First-principles data

Li2BiAsF12 (P-1), +1% uniaxial strain along [001], other dimensions held; PBE; energy relative to the unstrained structure -0.234 meV per atom; σ_uniaxial (tensile > 0) 0.258 GPa
Hf₂ZrS₆ (No. 164), -0.75% axial strain in the [11̄00] direction; r2SCAN+D3(BJ); energy relative to the unstrained structure 0.567 meV per atom; σ_uniaxial (tensile > 0) -1.075 GPa
Ba3SrSi8 (R32), +1.6% biaxial strain in the (11-20) plane; PET-OMat-S (machine-learned potential); energy relative to the unstrained structure 3.779 meV per atom; avg. in-plane stress (+ = tension) 1.479 GPa
RuCo₂Cu (No. 44), -4.5% axial strain in the [010] direction; SevenNet-0 (machine-learned potential); energy relative to the unstrained structure 13.56 meV per atom; σ_uniaxial (tensile > 0) -8.456 GPa